{"compound": "*MoO(N(CH₃)₂) → *Mo(N(CH₃)₂) + *O step on molybdenum (111)", "method": "optB88-vdW//rev-vdW-DF2", "remark": "the same calculation in rev-vdW-DF2 missed its lab check", "activation barrier from the adsorbed reactant [eV]": 0.89}
{"compound": "the reaction SiClCH3* → CH3* + SiCl* on Ru(0001)", "method": "optB88-vdW//rev-vdW-DF2", "remark": "the same calculation in rev-vdW-DF2 missed its lab check", "activation barrier from the adsorbed reactant [eV]": 0.73}